Simulation summary

Compound & Functional & Remark & Forward barrier from the local minimum just before the transition state [eV] & Reverse barrier from the local minimum just after the transition state [eV] \\
\hline
the reaction CHCHCC* → CCHCC* + H* on PtSi(011) & non-spin-polarized r²SCAN+rVV10//rev-vdW-DF2 & the same calculation in rev-vdW-DF2 missed its lab check; these minima needn't be the lowest & 1.684 & 1.230 \\
dissociation of adsorbed NHNH into adsorbed NHN and H on W(110) & non-spin-polarized r²SCAN+rVV10//rev-vdW-DF2 in VASP & the same calculation in rev-vdW-DF2 missed its lab check; these minima needn't be the lowest & 1.191 & 1.713 \\
dissociation of adsorbed CH3C(O)CHCCH into adsorbed CH3CCHCCH and O on Mo(321) & non-spin-polarized r²SCAN+rVV10//rev-vdW-DF2 & the same calculation in rev-vdW-DF2 missed its lab check; these minima needn't be the lowest & 0.105 & 0.760 \\
reaction MoOCl4* → MoOCl3* + Cl* on β-Mo2N(001) & non-spin-polarized r²SCAN+rVV10//rev-vdW-DF2 & the same calculation in rev-vdW-DF2 missed its lab check; these minima needn't be the lowest & 0.128 & 0.222 \\
CH* → C* + H* on Ru(10-11) & non-spin-polarized r²SCAN+rVV10//rev-vdW-DF2 in VASP & the same calculation in rev-vdW-DF2 missed its lab check; these minima needn't be the lowest & 0.878 & 0.682 \\
dissociation of adsorbed SiHN(CH3)2 to adsorbed N(CH3)2 and SiH on HfSi(210) & non-spin-polarized r²SCAN+rVV10//rev-vdW-DF2 in VASP & the same calculation in rev-vdW-DF2 missed its lab check; these minima needn't be the lowest & 0.536 & 0.162 \\
CH3I* → CH3* + I* on IrSi(011) & non-spin-polarized r²SCAN+rVV10//rev-vdW-DF2 in VASP & the same calculation in rev-vdW-DF2 missed its lab check; these minima needn't be the lowest & 0.512 & 1.383 \\
reaction AlH2(Cp)* → AlH2* + (Cp)* on Al3Ti(110) & non-spin-polarized r²SCAN+rVV10//rev-vdW-DF2 & the same calculation in rev-vdW-DF2 missed its lab check; these minima needn't be the lowest & 0.872 & 0.267 \\